Computed values

With RPBE+D3, we obtain for the (10-10) surface of AgCl (P63mc) (14.5 Å film) an ionization energy of 6.31 eV. Experimentally, AgCl (Fm-3m) has an ionisation energy of 6 eV (photoemission threshold).

With HSE06@PBE, we obtain for AlBN2 (11-20) (R3m) (7.1 Å thick film) a calculated minimum direct band gap of 3.550 eV.

Calculations on a nanosheet of Ti2N2ClBr (Pmm2) (number of layers: 3) with HSE06 yield a calculated E_g of 0.83 eV.

With PBEsol, we obtain for the (010) facet of lithium strontium antimonide (LiSrSb) (Pnma) (7.1 Å thick film) (remark: doubtful: it includes the strain energy of another functional's geometry) a specific surface energy of 0.76 J/m².